First-principles data

r2SCAN gives CaRh3Si2 (space group Imma) a plasma frequency of 4.31 eV, a rms Fermi velocity of 5.79 ×10⁵ m/s, a resistivity times mean free path of 16.3 ×10⁻¹⁶ Ω m², a lowest plasma frequency of 2.15 eV, a highest plasma frequency of 6.68 eV and a resistivity times mean free path along best axis of 7.31 ×10⁻¹⁶ Ω m².
HSE06 gives K3Al2Bi3 (space group Cmcm) a calculated least direct gap of 0.80 eV, a calculated band gap with spin-orbit coupling of 0.53 eV and a calculated least direct gap with spin-orbit coupling of 0.77 eV.
r2SCAN predicts that zinc hydrogen sulfate (space group P21/c) has a mean Bader basin volume (Zn) of 8.6 Å³, a mean Bader basin volume (H) of 1.6 Å³, a mean Bader basin volume (S) of 3.5 Å³ and a mean Bader basin volume (O) of 15.6 Å³.
r2SCAN+rVV10 predicts that Tl2Mn2SnSe6 (thallium manganese tin selenide) (space group C2/m) has a volume of 25.8 Å³/atom.